Calculated properties

InGaZnO4 (amorphous, low density, 5.53 g/cm³), O atom (bonded to 3 In and 1 Zn; to 3 In without the defect; 3.49 Å from the defect) at an O vacancy holding one H (charge -1; as H on metal; the missing O was bonded to 2 In and 1 Ga; nearest metals Ga at 2.0 Å, In at 2.6 Å, In at 2.9 Å, Ga at 2.9 Å and Zn at 3.3 Å)
functional: r2SCAN meta-GGA
remark: such values missed their lab check; a learned potential made the glass; metals trap two of the electrons, and in HSE06 such forms are almost never as stable as charge +1
¹⁷O quadrupolar coupling constant C_Q: 2.86 MHz
ηQ: 0.53